Computed values

| Crystal | System | Functional | Effective coordination number of F | Average bond length of F [Å] |
|---|---|---|---|---|
| antipolar orthorhombic (Pbca) ZrO2 with La on 6.25% of the cation sites and F on 3.12% of the anion sites | stress-free, one quasi-random Zr30La2O62F2 cell | r2SCAN+rVV10 | 2.7 | 2.235 |